{"formula": "rhombohedral ScCdInO4 (scandium cadmium indium oxide)", "sg": "#160", "case": "7.5 GPa", "xc": "DFT-LDA", "effective mass of electrons [m_0]": 0.26}
{"formula": "monoclinic NaFeSn2O6 (sodium iron tin oxide)", "sg": "#15", "case": "spin polarization neglected", "xc": "r2SCAN meta-GGA", "atomic volume [Å³/atom]": 12.1}
{"formula": "Ag2I3", "sg": "R-3c", "xc": "r2SCAN meta-GGA", "atomic volume [Å³/atom]": 32.3}
{"formula": "tetragonal ordered NaMnAs0.5Sb0.5", "sg": "#99", "case": "biaxially strained by -1.5% in the (001) plane", "xc": "PET-OMat-S (machine-learned potential)", "remark": "doubtful: it relaxed to a cell whose proportions differ from the given one's by over 8%", "atomic volume [Å³/atom]": 20.0}